Computed values

When CH3N(CH2)CH3 adsorbed on Al/Co-terminated CoAl(110) is calculated with rev-vdW-DF2, the q_Bader(ads) is -0.56 e, the Δφ on adsorption at 0.91 nm² per adsorbate is -1.11 eV and the highest harmonic wavenumber of the adsorbate is 3026 cm⁻¹. We ran RPBE//r2SCAN+rVV10 on the etch step (*Si)3SiBr + Br(g) → (*Si)2SiBr2 + *Si• (Br• breaking the Si-Si back bond) on Si(111) capped by a monolayer of H, one on each topmost Si (1.15 nm² supercell) (remark: r2SCAN+rVV10 missed its lab check on barriers; a barrierless path may exist; its electronic state is in doubt; semilocal DFT tends to lower or remove radicals' barriers; the etchant has already bound at the start; the saddle covers only part of the step; the saddle may be that of another motion) and found that its E_b,rev is 0.00 eV. We ran transition-state theory on r2SCAN+rVV10 on the reaction Si-H + NH3 → Si-NH2 + H2 of one molecule with one Si-H bond in amorphous silicon nitride with 20 at.% incorporated H (SiN:H, simulated as Si44N62H26) (at one bond of length 1.48 Å chosen for a low saddle-point energy, nearest-neighbour distances of the attacked Si 1.48 Å (H) and 1.78, 1.81, 1.82 Å (N), leaving H coordinated to 1 Si) (remark: not checked against measurements; the glass is a bond-switching model; no tunnelling or back reaction) and found that its log10 of the pre-exponential factor in s⁻¹ at 900 °C, including the zero-point contribution is 11.9. When the reaction CoCp2* → Co(cyclo[CCHCHCHCH])(Cp)* + H* on Co/Si-terminated CoSi(100) precovered with 20.5 Co per nm² (supercell area of 1.56 nm²) is calculated with r2SCAN+rVV10//rev-vdW-DF2 (remark: the same calculation in rev-vdW-DF2 missed its lab check on clean surfaces' barriers; the energy of spin polarization is rev-vdW-DF2's; it may split as it lands; the slab's lower magnetic state isn't used), the activation energy (E_a) relative to the adsorbed reactant state is 0.17 eV. When the etch step *RuCl + *Cl → RuCl2(g) (the Ru is an adatom, and takes Cl from the terrace) on (0001) surface of ruthenium carrying 1.0 Cl per nm² on the terrace (1.01 nm² supercell) is calculated with r2SCAN+rVV10 (remark: not checked against measurements; the open-shell product is less sure), the ΔE_r for forming the separated products is 5.22 eV and the desorption energy of the volatile product is 5.05 eV. When a free-standing (111) film of 3 cation layers cut from polar orthorhombic (Pca21) ZrO2 (polar axis c, 1×2 cell, with 1 × (O²⁻ added on the positive face and O²⁻ taken off on the negative face) per 92 Å² cell) is calculated with r2SCAN+rVV10 (remark: not checked against measurements), the effective coordination number (ECoN) of cation layer 1 from the positive polar face is 5.5, the effective coordination number (ECoN) of cation layer 2 from the positive polar face is 6.5 and the effective coordination number (ECoN) of cation layer 3 from the positive polar face is 5.6. When the gas-phase dissociative ionization e⁻ + InH(NMe3) → In(NMe3) + H⁺ + 2 e⁻ is calculated with ωB97M-V//ωB97X-D3(BJ) (remark: not checked against measurements), the thermochemical threshold at 0 K is 16.12 eV. We ran B2GP-PLYP-D3(BJ)//ωB97X-D3(BJ) on gaseous Nb(OH)2⁻ (triplet, anion of: dihydroxoniobium) (remark: the singlet is spin-contaminated, so the true gap is probably about twice this; spin-contaminated) and found that its singlet energy relative to the triplet (without ZPE) is 0.19 eV. We ran r2SCAN+rVV10 on NaCl-type GaN with magnesium substituting for 2.08% of the cations and oxygen for 2.08% of the anions (no applied stress, one SQS realization with cell contents Ga47MgN47O) and found that its effective coordination number of oxygen is 6.0 and its average length of bonds to O is 2.155 Å. We ran rev-vdW-DF2 on the loss of one H atom from adsorbed CH3CCH to the Cu(111) surface, leaving CH2CCH* and H* and found that its C–H distance in the transition state, breaking bond is 1.69 Å, its imaginary frequency of the transition state (magnitude, rigid slab) is 1086 cm⁻¹, its net QTAIM charge on the adsorbate in the transition state is -0.64 e and its change in forward activation energy on including zero-point energy is -0.18 eV. We ran HSE06-D3//r2SCAN+rVV10 on SiH3(NMe2) adsorbed on α-quartz SiO2(0001) with 9.7 geminal silanols per nm² (coverage 0.70 per nm², intact) (remark: the same calculation in r2SCAN+rVV10 missed its lab check) and found that its energy of adsorption, negative when adsorption is favorable is -0.58 eV. When an O atom (neighbours Zn at 1.95 Å (which has 4 O), Zn at 1.97 Å (4 O), In at 2.10 Å (6 O), In at 2.38 Å (6 O); 2.36 Å from the defect) at interstitial H (charge 0; as H on metal; nearest metals Zn at 1.7 Å, Zn at 1.8 Å, In at 3.0 Å, In at 3.1 Å and Zn at 3.2 Å) in amorphous In-Zn oxide (In:Zn = 1:1) is calculated with r2SCAN (remark: a learned potential made the glass; the structure isn't a minimum in HSE06; this form is never the stable one in HSE06), the s-projected atomic spin population (PAW sphere) is 0.004 electrons and the p-projected spin density integrated over the atomic PAW sphere is 0.121 electrons. We ran transition-state theory with Eckart tunneling on PW6B95-D3(BJ)//ωB97X-D3(BJ) on the gas-phase conversion of RhCl(CO)2 to Rh(HCOO)(CO)2 via protonolysis by HCOOH with release of HCl (remark: the same calculation in ωB97M-V missed its lab check on rates; overstated, as the saddle lies below the reactants) and found that its log10 of the high-pressure-limit rate constant (cm³ molecule⁻¹ s⁻¹) at 100 °C is -11.8, its log10 of the high-pressure-limit rate constant (cm³ molecule⁻¹ s⁻¹) at 200 °C is -12.5, its log10 of the high-pressure-limit rate constant (cm³ molecule⁻¹ s⁻¹) at 300 °C is -13.0 and its log10 of the high-pressure-limit rate constant (cm³ molecule⁻¹ s⁻¹) at 400 °C is -13.2. We ran r2SCAN+rVV10 on a surface Rh atom (bonded to 9 Rh, and to O of the adsorbate; 0.1 Å above the adsorbate-free surface's top heavy atom; one of 4 alike) beside reacted RuO4 (split into O3Ru (on Rh) and O (on Rh)) on adsorbate-free Rh (111) facet (adsorbate coverage of 1.01 per nm²) (remark: other products may be lower) and found that its smallest bonded Rh–Rh distance is 2.63 Å, its largest bonded Rh–Rh distance is 2.82 Å and its Rh(surface)-O(adsorbate) bond distance is 1.97 Å. When the reaction Si-O + NH3 → Si-NH2 + H-O of one molecule with one Si-O bond in fluorine-doped silicate glass (SiOF) with 7 at% F (Si36F8O68 supercell) (attack on Si bonded to 1 F and 3 O, at one 1.61 Å bond chosen for a low-energy TS, the leaving O linking 2 Si at 135°) is calculated with rev-vdW-DF2 on r2SCAN+rVV10 geometries (remark: barely checked against measurements; the glass is a bond-switching model; probably about 0.2 eV too low, to judge by coupled cluster on molecules), the TS energy (relative to the isolated molecule and bare glass) is 0.62 eV. When the gas-phase reaction GaMe3(SMe2) → GaMe3 + Me2S is calculated with a collision-limit estimate on CCSD(T)//PBE0-D3(BJ) (remark: not checked against measurements), the upper-limit estimate of log10(k_∞ / s⁻¹) at T = 200 °C is 11.5 and the upper-limit estimate of log10(k_∞ / s⁻¹) at T = 300 °C is 12.5.